Sc3CoGa3Ge2 (space group P-62m), -1.5% uniaxial strain along [1-100]
functional: r2SCAN
length of lattice vector a: 6.561 Å
c-axis lattice parameter: 3.952 Å
calculated density: 6.122 g/cm3
mean nearest-neighbour distance: 2.561 Å
shortest Sc nearest-neighbour distance: 2.624 Å
distance from scandium to the furthest atom in its first coordination sphere: 3.157 Å

orthorhombic barium bismuth iodide Ba$_{4}$BiI$_{5}$ (space group Immm)
functional: r2SCAN
calculated density: 4.647 g/cm3
mean nearest-neighbour distance: 3.491 Å
length of lattice vector a: 5.237 Å
cell parameter along the b axis: 9.446 Å
c-axis lattice parameter: 20.12 Å
average distance from the Bi site to its 6 nearest neighbors: 3.525 Å

tetragonal Mg$_{5}$Lu intermetallic (space group P4/mmm)
functional: WC
V/N: 23.1 Å3/atom

monoclinic lead cadmium tin sulfide Pb$_{2}$CdSn$_{3}$S$_{6}$ (space group C2/m), uniaxial strain ∥ [100]: -1%
functional: r2SCAN
calculated E$_{gap}$: 0.44 eV

tetragonal VAu intermetallic (space group P4/mmm)
functional: M11-L
density of states N(E) averaged over approximately E$_{F}$ ± 0.2 eV: 1.416 states/eV per atom
mean carrier speed at the Fermi energy: 3.089 10⁵ m/s

VMoPd8 (space group P4/m)
functional: r2SCAN
V/N: 14.6 Å3/atom

cubic ZrCo$_{5}$ intermetallic (space group F-43m)
functional: r2SCAN
density of states N(E) averaged over approximately E$_{F}$ ± 0.2 eV: 1.108 states/eV per atom
spin polarization P close to the Fermi level: -62.45 %
Voigt–Reuss–Hill shear modulus: 61.28 GPa
VRH Young's modulus: 164.8 GPa
C$_{11}$: 221.0 GPa
C$_{12}$: 154.4 GPa

hexagonal barium cobalt silicide BaCo$_{2}$Si (space group P6$_{3}$/mmc), -3.6% biaxial strain in (0001), no Poisson relaxation
functional: r2SCAN
density of states N(E) averaged over approximately E$_{F}$ ± 0.2 eV: 0.428 states/eV per atom
spin polarization P close to the Fermi level: 14.49 %
highest spin moment of any atom: 1.610 μ_B